{"compound": "3R-tungsten(IV) sulfide", "space_group": "R3m", "method": "HSEsol", "calculated energy gap [eV]": 1.53, "experiment": "optical gap = 2.07 eV (3R)"}
{"compound": "cadmium zinc sulfide (CdZn7S8)", "space_group": "P3m1", "method": "r2SCAN", "remark": "doubtful", "lattice contribution to the c-axis thermal conductivity at room temperature [W/(m K)]": 9.832}